Calculated properties

monoclinic O8 Ti3 Zr1 (space group P2, no. 3), N_{O} (site 3 of 4), site fraction 1/16 by r2SCAN -> total spin magnetic moment of the cell 1 μ_B, highest spin magnetic moment among all atomic sites 0.612 μ_B